We ran r2SCAN with HSE06 band edges + a polaron self-interaction correction on a tungsten substitutional on titanium (W<sub>Ti</sub>) in rhombohedral TiBaO<sub>3</sub> (at the chemical-potential limit giving the lowest formation energy, Δμ(W) = 0 eV, Δμ(Ti) = -3.44 eV (elemental references)) (remark: not checked against measurements) and found that its E<sub>form</sub> at the VBM (q = +1) is -2.91 eV.
We ran r2SCAN+rVV10 with HSE06 band edges on a lithium substitutional on gallium (Li<sub>Ga</sub>) in GaSb (at the chemical-potential limit giving the lowest formation energy, Δμ(Li) = -0.98 eV, Δμ(Ga) = -0.42 eV (elemental references)) (remark: an unsure finite-size correction; not checked against measurements) and found that its E<sub>form</sub> at the VBM (q = -2) is 1.82 eV and its formation energy (E<sub>F</sub> = E<sub>g</sub>/2) is 0.94 eV.
We ran r2SCAN with HSE06 band edges + a hydrogenic model with r2SCAN's band mass on an iodine substitutional on selenium (I<sub>Se</sub>) in ZnSe (at the chemical-potential limit giving the lowest formation energy, Δμ(I) = -1.06 eV, Δμ(Se) = -1.7 eV (elemental references)) (remark: not checked against measurements) and found that its E<sub>form</sub> at the VBM (q = 0) is 1.42 eV.
When the arsenic interstitial (As<sub>i</sub>) in orthorhombic Si<sub>2</sub>ON<sub>2</sub> (Cmc2<sub>1</sub>, No. 36) (using elemental reference phases for the atomic chemical potentials) is calculated with HSE06 (remark: a lower state may be missing; not checked against measurements), the E<sub>form</sub> at the VBM (q = +3) is 0.20 eV.